DFT results

With DD-RSH-CAM, we obtain for MgLuNO (space group Pmma) a calculated band gap of 3.3 eV.

With HSE06 hybrid DFT, we obtain for ordered Sr1.5Ca0.5N2H (space group P1) a calculated band gap of 0.0 eV.

Calculations on InGa4P3As2 (space group R3m) (at 1.5 GPa) with HSE06 hybrid DFT yield a calculated band gap of 1.7 eV.

With DFT-LDA, we obtain for InS (space group Pnnm) (remark: doubtful: the result may owe much to the strain of another method's geometry) a calculated band gap of 1.3 eV. As measured, it has a band gap of 1.9 eV (orthorhombic).

With HSE06 hybrid DFT, we obtain for In3N2As (space group Cm) a calculated band gap of 0.0 eV.

With HSE06 hybrid DFT, we obtain for Ru5Rh3 (space group Amm2) a calculated band gap of 0.0 eV.

With HSE06 hybrid DFT, we obtain for ordered Hg0.5Zn0.5S0.5Te0.5 (space group I2_12_12_1) (+0.75% uniaxial strain along [001]) a calculated band gap of 1.2 eV.

With DFT-LDA, we obtain for quartz (SiO2) (space group P3_221) (+1% biaxial strain in the (0001) plane) a calculated band gap of 5.7 eV. In experiments on unstrained SiO2 (α-quartz, P3121), the band gap is 8.9 eV.

Calculations on K4InI3Br2 (space group C2/m) (+3% uniaxial strain along [010], other dimensions held) with HSE06 hybrid DFT yield a calculated band gap of 3.5 eV.

With GGA-PBEsol, we obtain for In3NAs2 (space group P3m1) (-3% uniaxial strain along [0001]) a calculated band gap of 0.0 eV.

With HISS, we obtain for ordered Hf0.5Ti0.5Se1.5Te0.5 (space group P3m1) a calculated band gap of 0.0 eV.

With PBEsol+DMFT, we obtain for TiPt5 (space group Cmmm) a calculated band gap of 0.0 eV.

With HSE06 hybrid DFT, we obtain for Zr4Cr (space group R-3m) a calculated band gap of 0.0 eV.

With r2SCAN+rVV10, we obtain for TiPd7 (space group Fm-3m) a calculated band gap of 0.0 eV.

Calculations on Ca3Nb2O8 (space group R-3m) with HSE06 hybrid DFT yield a calculated band gap of 5.8 eV.

Calculations on LiLa2CuO2S2 (space group P-4m2) (-1.6% biaxial strain in the (100) plane) with HSE06 hybrid DFT yield a calculated band gap of 3.3 eV.